With r²SCAN+SOC, we obtain for Ta5Ru3 (space group #123) a density of electronic states g(E) within roughly 0.2 eV on either side of the Fermi level of 1.059 states/eV per atom.
Calculations on the (11-20) surface plane of MnCuGa (space group #194) (8.2 Å thin film) with HSE06 yield a density of electronic states g(E) within roughly 0.2 eV on either side of the Fermi level of 0.316 states/eV per atom, a DOS spin polarization near EF of -33.30 % and a largest atomic spin magnetic moment of 4.347 μB.
With r2SCAN, we obtain for a slab cut parallel to the (11-20) plane of PdAuCuSn2 (~9 Å thick, indexed on the ordered crystal's axes, outermost Sn replaced by In) a density of electronic states g(E) within roughly 0.2 eV on either side of the Fermi level of 0.389 states/eV per atom.
With LDA, we obtain for the (110) surface plane of VIrAl2 (space group #225) (6.4 Å thin film) a density of electronic states g(E) within roughly 0.2 eV on either side of the Fermi level of 0.883 states/eV per atom, a DOS spin polarization near EF of 49.81 % and a largest atomic spin magnetic moment of 1.867 μB.
With PBEsol, we obtain for the (101) surface plane of Ta4Ir5Zn (space group #123) (11.4 Å thin film) a density of electronic states g(E) within roughly 0.2 eV on either side of the Fermi level of 0.776 states/eV per atom.
Calculations on the (100) surface of BaRhPdSb2 (space group P4/nmm) (7.0 Å film) with r²SCAN+D3(BJ)+SOC yield a density of electronic states g(E) within roughly 0.2 eV on either side of the Fermi level of 0.779 states/eV per atom.
Calculations on the (311) surface of Cr (space group Im-3m) (8.9 Å film) with r2SCAN yield a density of electronic states g(E) within roughly 0.2 eV on either side of the Fermi level of 0.751 states/eV per atom.
Calculations on the (100) surface plane of BaPt2As2 (space group #139) (8.9 Å thin film) with LDA (remark: doubtful) yield a density of electronic states g(E) within roughly 0.2 eV on either side of the Fermi level of 0.322 states/eV per atom.
Calculations on the (001) surface plane of ZrIr2 (space group #141) (12.3 Å thin film) with r2SCAN yield a density of electronic states g(E) within roughly 0.2 eV on either side of the Fermi level of 0.731 states/eV per atom.
With BLYP, we obtain for the (100) surface plane of Pt7Ag5 (space group #10) (17.8 Å thin film) a density of electronic states g(E) within roughly 0.2 eV on either side of the Fermi level of 0.906 states/eV per atom.
With r2SCAN, we obtain for the (100) surface plane of SrLa4Pt4 (space group #87) (14.3 Å thin film) a density of electronic states g(E) within roughly 0.2 eV on either side of the Fermi level of 0.623 states/eV per atom.
Calculations on the (100) surface plane of MgAuCu2 (space group #139) (5.8 Å thin film) with r²SCAN+SOC yield a density of electronic states g(E) within roughly 0.2 eV on either side of the Fermi level of 0.331 states/eV per atom.
Calculations on the (010) surface of Ba3CuIn (space group C2/m) (8.6 Å film) with r2SCAN yield a density of electronic states g(E) within roughly 0.2 eV on either side of the Fermi level of 1.021 states/eV per atom.
Calculations on the (110) surface plane of SrCa2Zn3 (space group #123) (7.8 Å thin film) with PBEsol yield a density of electronic states g(E) within roughly 0.2 eV on either side of the Fermi level of 0.874 states/eV per atom.
Calculations on K2IrCl2Br4 (space group #12) with WC yield a density of electronic states g(E) within roughly 0.2 eV on either side of the Fermi level of 0.704 states/eV per atom, a DOS spin polarization near EF of -57.78 % and a largest atomic spin magnetic moment of 0.456 μB.
Calculations on SrPdAgSi2 (space group #119) with HSE06 yield a density of electronic states g(E) within roughly 0.2 eV on either side of the Fermi level of 0.343 states/eV per atom.
Calculations on the (11-20) surface of Au2Cu3InSn6 (space group R-3) (7.5 Å film) with HSE06 yield a density of electronic states g(E) within roughly 0.2 eV on either side of the Fermi level of 0.337 states/eV per atom.
Calculations on the (100) surface plane of BaIr2As2 (space group #139) (4.0 Å thin film) with optB88-vdW yield a density of electronic states g(E) within roughly 0.2 eV on either side of the Fermi level of 0.920 states/eV per atom.
Calculations on the (10-10) surface plane of Po (space group #166) (12.4 Å thin film) with HSE06 yield a density of electronic states g(E) within roughly 0.2 eV on either side of the Fermi level of 0.246 states/eV per atom.
With PBEsol, we obtain for the (100) surface plane of Ca3Pd2Au7 (space group #12) (4.5 Å thin film) (remark: doubtful) a density of electronic states g(E) within roughly 0.2 eV on either side of the Fermi level of 0.457 states/eV per atom.
Calculations on a slab cut parallel to the (110) plane of BaCa2Mg (~12 Å thick, indexed on the ordered crystal's axes, outermost Ca replaced by La) with HSE06 (remark: doubtful) yield a density of electronic states g(E) within roughly 0.2 eV on either side of the Fermi level of 0.960 states/eV per atom.
With PBEsol, we obtain for Ti2VSn (space group #123) a density of electronic states g(E) within roughly 0.2 eV on either side of the Fermi level of 0.814 states/eV per atom, an avg. Fermi velocity vF of 2.972 10⁵ m/s, a modulus of rigidity (Hill average) of 60.71 GPa, a polycrystalline Young's modulus (Hill) of 158.3 GPa, a stiffness matrix element C11 of 193.8 GPa and a stiffness matrix element C12 of 112.4 GPa.
With HSE06, we obtain for Sr2TcO4 (space group I4/mmm) a density of electronic states g(E) within roughly 0.2 eV on either side of the Fermi level of 0.184 states/eV per atom.
With r²SCAN-L, we obtain for Ti2Rh (space group #139) a density of electronic states g(E) within roughly 0.2 eV on either side of the Fermi level of 0.478 states/eV per atom and an avg. Fermi velocity vF of 3.977 10⁵ m/s.
With PBEsol, we obtain for the (100) surface of BaAu2ZnIn (space group I-4m2) (9.0 Å film) a density of electronic states g(E) within roughly 0.2 eV on either side of the Fermi level of 0.482 states/eV per atom.
With r²SCAN+D3(BJ), we obtain for a two-dimensional crystal of UNI (space group #129) (1L) (remark: doubtful) a density of electronic states g(E) within roughly 0.2 eV on either side of the Fermi level of 0.564 states/eV per atom and a DOS spin polarization near EF of 100 %.
Calculations on the (010) surface of BaSrGe2 (space group Pmc21) (18.8 Å film) with v2-sregTM yield a density of electronic states g(E) within roughly 0.2 eV on either side of the Fermi level of 0.604 states/eV per atom.
Calculations on a (101) film of Mg2Pt4Pd2B (about 9 Å thick ({111} on the underlying cubic axes), with Ag for the outermost Mg) with LDA (remark: doubtful) yield a density of electronic states g(E) within roughly 0.2 eV on either side of the Fermi level of 0.659 states/eV per atom.
With LDA, we obtain for a slab cut parallel to the (110) plane of Fe2Ge (thickness of about 11 Å, with substitution of the outermost Fe by Ru) a density of electronic states g(E) within roughly 0.2 eV on either side of the Fermi level of 0.950 states/eV per atom, a DOS spin polarization near EF of -11.10 % and a largest atomic spin magnetic moment of 2.082 μB.
With v2-sregTM, we obtain for a slab cut parallel to the (110) plane of MgZr2Pt (~12 Å thick) a density of electronic states g(E) within roughly 0.2 eV on either side of the Fermi level of 0.708 states/eV per atom.
Calculations on the (11-20) surface of V4InGaC2 (space group P-6m2) (4.4 Å film) with HSEsol (remark: doubtful) yield a density of electronic states g(E) within roughly 0.2 eV on either side of the Fermi level of 0.274 states/eV per atom.
Calculations on the (10-10) surface of NiIn6Bi2 (space group P-62m) (20.6 Å film) with N12 (remark: doubtful) yield a density of electronic states g(E) within roughly 0.2 eV on either side of the Fermi level of 0.457 states/eV per atom.